Simulation summary

Formula	Case	Theory	Mean Born charge of barium [e]	Mean Born charge of hafnium [e]	Mean Born charge of oxygen [e]
Ba-doped m-HfO2 (P21/c), 3.12 cat% Ba, with 1.56% compensating O vacancies	lattice-matched to the polar phase's (001) plane under -1% biaxial strain, own minimum-energy orientation, cation disorder from a single Hf31BaO63 SQS	r2SCAN+rVV10	2.90	5.13	-2.57